First-principles data

* Ba3Bi3O8 (barium bismuth oxide) (P-1, #2): r2SCAN+U mean atomic volume 17.7 A^3/atom
* NiPd3AlGe3 (nickel palladium aluminum germanide) (Pm, #6): DFT-r2SCAN incompressibility 141 GPa
* IrN3F2 (Fdd2, #43): r2SCAN+rVV10 mean atomic volume 16.3 A^3/atom
* KZr2N3 (potassium zirconium nitride) (I4/mmm, #139): DFT-PBEsol modulus of rigidity (G) 56 GPa, Young's modulus of elasticity 149 GPa
* K2TaNiAs2 (P-4m2): HSE06+D3 (remark: relaxed again to a c axis 6% shorter than its try's) HSE06 bulk modulus 21 GPa, HSE06 shear modulus G 12 GPa, HSE06 Young's modulus 30 GPa
* MgZr7C4Bi2H4 (R-3m): DFT-r2SCAN E_form -0.78 eV/atom
* Sn2GeO6 (P42/mnm), gap: HSE06, wavelength: 589, thickness: 500: r2SCAN with independent particles and HSE06's gap, at 589 nm index of refraction at λ = 589 nm (if hν is below the direct bandgap) 1.97, birefringence at 589 nm (if below the direct band gap) 0.072
* LuHf2Pt3Sn2Bi (P-4m2, #115): DFT-r2SCAN theoretical density 13.00 g cm⁻³, energy relative to competing phases 13 meV/atom, atomisation energy per atom 5.84 eV/atom